DFT results

We ran r2SCAN on the (010) surface of PtAu5 (space group Cmmm) (17.9 Å film) and found that its specific surface energy is 1.1 J/m2. When a thin (0001)-oriented layer of Ni3 Rh2 (~10 Å thick ({111} of the parent cubic lattice), outermost Ni replaced by Co) is calculated with HISS, the magnetic moment per atom is 1.4 μB per atom. We ran TM on HfNbMnCo (space group F-43m) and found that its mean density of states in a window of roughly ±0.4 eV centred on EF is 0.570 states/eV per atom, its spin polarization around the Fermi energy is 49.27 % and its largest single-site spin moment (m_max) is 1.112 μ_B. When a (11-20)-oriented surface of rhombohedral potassium hexafluoroiridate(V) (space group R-3m, #166) (11.4 Å thick) is calculated with LDA, the vacuum work function is 7.1 eV.